Simulation summary

3R-CuInO₂, gold-for-indium substitution (AuIn), 1 out of 7 / TASK / M_tot per cell: 2 Bohr magnetons / largest on-site spin moment: 0.728 Bohr magnetons
Al₄As₆GaIn in No. 8, neutral arsenic-site vacancy (VAs) (site 1 of 6), cell size N_atoms = 36 / r²SCAN / M_tot per cell: 1 Bohr magnetons / largest on-site spin moment: 0.188 Bohr magnetons
BaNiO2 in Cmcm, Ir substituting for Ni, 12.5% Ir / GGA-PBEsol (remark: doubtful) / M_tot per cell: 0.325 Bohr magnetons / largest on-site spin moment: 0.100 Bohr magnetons
GaInMn₂O₆ in No. 146, neutral indium-site vacancy (VIn), cell size N_atoms = 40 / WC / M_tot per cell: 29 Bohr magnetons / largest on-site spin moment: 3.684 Bohr magnetons
Br₄RbSTa in No. 5, neutral antisite bromine on the sulfur sublattice (BrS), cell size N_atoms = 28 / rVV10 / M_tot per cell: 1 Bohr magnetons / largest on-site spin moment: 0.383 Bohr magnetons
melilite-type MnO₇Si₂Sr₂, neutral manganese-site vacancy (VMn), cell size N_atoms = 48 / GGA-PBEsol / M_tot per cell: 13 Bohr magnetons / largest on-site spin moment: 3.923 Bohr magnetons
Ag3PSe4 in P-43n, Mo substituting for P, 1 in 4 / LAK / M_tot per cell: 1 Bohr magnetons / largest on-site spin moment: 1.086 Bohr magnetons
Ta2VO6 in C2/m, neutral O vacancy (next to 1 Ta), 36-atom cell / r2SCAN+D3(BJ) / M_tot per cell: 12 Bohr magnetons / largest on-site spin moment: 2.353 Bohr magnetons